At the PET-OMAD-S (machine-learned potential) level, monoclinic Cs2Mg2SnTe4 (space group C2/m, no. 12) (remark: without LO-TO splitting) shows a highest optical phonon frequency at Γ of 282 cm-1.
According to MACE-MPA-0 (machine-learned potential), orthorhombic LaTaN2O (space group Fmm2, no. 42) (remark: without LO-TO splitting) has a highest optical phonon frequency at Γ of 913 cm-1.
At the PBEsol level, rhombohedral Zr4Pt3NiGe4 (space group R3m, no. 160) (remark: without LO-TO splitting) shows a highest optical phonon frequency at Γ of 264 cm-1.
According to r2SCAN, trigonal MgSb2O6 (space group P-31m, no. 162) (remark: without LO-TO splitting) has a highest optical phonon frequency at Γ of 661 cm-1.
At the r2SCAN level, Ag2ZnSiO4 (space group Pc) (+1.5% biaxial strain in the (001) plane) (remark: without LO-TO splitting) shows a highest optical phonon frequency at Γ of 923 cm-1.
At the HSE06 level, cubic Rh7In (space group Fm-3m, no. 225) (remark: without LO-TO splitting) shows a highest optical phonon frequency at Γ of 260 cm-1.
At the r2SCAN level, cubic MgLaScCd (space group F-43m, no. 216) (-1% strain applied along the [100] axis) (remark: without LO-TO splitting) shows a highest optical phonon frequency at Γ of 214 cm-1.
According to r2SCAN+D3(BJ), trigonal GeSnS3Te (space group P3m1, no. 156) (under biaxial strain of -1.5% in the (0001) plane, other dimensions fixed) (remark: without LO-TO splitting) has a highest optical phonon frequency at Γ of 363 cm-1.
At the PBEsol level, orthorhombic Ba2Sc2AsP (space group Imma, no. 74) (remark: without LO-TO splitting) shows a highest optical phonon frequency at Γ of 302 cm-1.
At the HSE06 level, orthorhombic InGa2N2As (space group Imm2, no. 44) (remark: without LO-TO splitting) shows a highest optical phonon frequency at Γ of 557 cm-1.
At the r2SCAN level, monoclinic Ir2CoNi (space group C2/m, no. 12) (+1.5% strain applied along the [100] axis) (remark: without LO-TO splitting) shows a highest optical phonon frequency at Γ of 250 cm-1.
According to PET-OMAD-S (machine-learned potential), monoclinic Pb3ZnTe4 (space group C2/m, no. 12) (remark: without LO-TO splitting) has a highest optical phonon frequency at Γ of 116 cm-1.
At the HSE06 level, Sc2PBi (space group P63/mmc) (+1% biaxial strain in the (11-20) plane) (remark: without LO-TO splitting) shows a highest optical phonon frequency at Γ of 293 cm-1.
According to PET-OMat-S (machine-learned potential), NaScTe2 (space group R-3m) (remark: without LO-TO splitting) has a highest optical phonon frequency at Γ of 235 cm-1.
At the r2SCAN level, tetragonal InAl2P3 (space group I-4m2, no. 119) (pressurized to 2 GPa) (remark: without LO-TO splitting) shows a highest optical phonon frequency at Γ of 449 cm-1.
At the MACE-MPA-0 (machine-learned potential) level, BaSm2O3 (space group P-3m1) (remark: without LO-TO splitting) shows a highest optical phonon frequency at Γ of 314 cm-1.